compound & case & theory & remark & result \\
\hline
a free-standing (100) film of 2 cation layers cut from polar orthorhombic (Pca21) Hf0.5Zr0.5O2 & polar axis c, Hf and Zr in alternate planes, with 2 H2O taken up on each face per 26 Å² cell & HSE06 on r²SCAN+rVV10 geometries & this method missed its lab check; sensitive to the arrangement of H; the k-mesh can miss a band edge & ionization energy from the bulk VBM at the positive polar surface 6.75 eV; bulk-based ionization potential (IP) of the negative polar face 6.92 eV \\
free-standing HfO2 slab (parent phase: polar orthorhombic Pca21, orientation: (011), cation layers: 4) & c as polar axis, positive polar surface functionalized with OH⁻ and negative one with H⁺, areal density 1 per 37 Å² each & one-shot HSE06 on r²SCAN+rVV10 orbitals and geometries & not checked against measurements; sensitive to the arrangement of H; the k-mesh can miss a band edge & ionization potential E_vac − E_VBM at the positively polarized surface 7.79 eV; IE of the P⁻ face 6.63 eV; P+ surface electron affinity 2.42 eV; P− surface electron affinity 1.25 eV; calculated VBM–CBM gap (counting any surface states) 5.37 eV \\